Computed values

## K2ScSb3Se4 (space group R-3m)
r²SCAN+rVV10 results
ρ: 4.80 g/cc
energy of cohesion: 3.52 eV atom⁻¹

## InIr3Te2S3 (space group P2_12_12_1)
r²SCAN+rVV10 results
ρ: 10.36 g/cc
energy relative to competing phases: 72 meV atom⁻¹
energy of cohesion: 4.81 eV atom⁻¹

## NaMn3Ir2As (space group P4/nmm)
r2SCAN meta-GGA results
ρ: 9.58 g/cc
energy of cohesion: 4.51 eV atom⁻¹
DOS at the Fermi level: 0.38 per eV per atom

## Na3Al13Te20 (space group R3)
r²SCAN+rVV10 results
ρ: 4.43 g/cc
energy relative to competing phases: 29 meV atom⁻¹
energy of cohesion: 3.45 eV atom⁻¹

## CuAl2PN4 (space group I-42m)
r2SCAN meta-GGA results
ρ: 4.26 g/cc
energy relative to competing phases: -46 meV atom⁻¹
energy of cohesion: 5.21 eV atom⁻¹

## Hf7C6O2 (space group P-3m1)
r2SCAN meta-GGA results
ρ: 11.59 g/cc
energy relative to competing phases: 81 meV atom⁻¹
energy of cohesion: 7.94 eV atom⁻¹
DOS at the Fermi level: 0.08 per eV per atom

## LiCo3Al4 (space group Im-3m)
r2SCAN meta-GGA results
ρ: 5.13 g/cc
energy relative to competing phases: 59 meV atom⁻¹
energy of cohesion: 4.16 eV atom⁻¹
DOS at the Fermi level: 0.34 per eV per atom

## Y4Ga2O9 (space group P2_1/c)
r²SCAN+rVV10 results
ρ: 5.09 g/cc
energy relative to competing phases: 39 meV atom⁻¹
energy of cohesion: 6.60 eV atom⁻¹